Within PBE, Co2FeNi2Ru [Pm, monoclinic] (1 + 1 superlattice) is found to have a mean interatomic distance between iron and its 12 nearest neighbouring atoms of 2.547 angstrom and a mean interatomic distance between ruthenium and its 12 nearest neighbouring atoms of 2.552 angstrom.